[GGA-PBEsol] HfSc2Mg(10-10) surface (space group R-3m), 5.5 Å film: average DOS within approximately ±0.2 eV of the Fermi level = 1.488 states/eV per atom